{"formula": "Mg2SnGeO6", "sg": "C2/m", "xc": "SevenNet-0 (machine-learned potential)", "formation energy [eV per atom]": -2.0}
{"formula": "LaP2Y", "sg": "No. 166", "case": "Se_P defect, dopant: Se, 25%", "xc": "r²SCAN-L", "density of states within about 0.4 eV of the Fermi level [states/eV per atom]": 0.264}
{"formula": "4Hb-tantalum(IV) selenide", "sg": "No. 194", "case": "Ga_Ta defect (site 2 of 2), sublattice concentration 1/12", "xc": "HSE06", "density of states within about 0.4 eV of the Fermi level [states/eV per atom]": 0.441}
{"formula": "VOF2", "sg": "Imm2", "case": "sheet, 3 layers", "xc": "BEEF-vdW", "ionization energy [eV]": 7.2}
{"formula": "CuH2K", "sg": "No. 122", "case": "Mg_Cu defect, sublattice concentration 1/8", "xc": "r2SCAN", "substitution energy [eV]": 1.5}
{"formula": "AlInS3", "case": "free-standing 2D crystal", "xc": "r2SCAN", "ionization energy [eV]": 7.2}
{"formula": "Ti2Pd2Sn", "sg": "R-3m", "xc": "HSE06", "density of states within about 0.2 eV of the Fermi level [states/eV per atom]": 0.358, "spin polarisation near the Fermi level [%]": 53.10, "largest spin moment on one atom [μB]": 0.988}
{"formula": "NbS3SeW", "sg": "No. 156", "case": "Bi_S defect (site 2 of 6), sublattice concentration 1/24", "xc": "LDA", "density of states within about 0.4 eV of the Fermi level [states/eV per atom]": 0.458}
{"formula": "NiCu2Al2", "case": "(010) film, about 7 Å thick ({001} on the underlying tetragonal axes), with Ga for the outermost Al", "xc": "HSE06", "density of states within about 0.2 eV of the Fermi level [states/eV per atom]": 0.266}
{"formula": "Mg2Cd2S3Se", "sg": "Cm", "case": "(010) surface, 6.2 Å film", "xc": "sX-LDA", "theoretical smallest direct gap [eV]": 2.922}
{"formula": "Cu2STe2Zr", "sg": "No. 12", "xc": "HSE06", "formation energy [eV per atom]": -0.8}
{"formula": "In2Ga2P3As", "sg": "Cm", "case": "(010) surface, 4.0 Å film", "xc": "r2SCAN", "electron affinity [eV]": 3.7}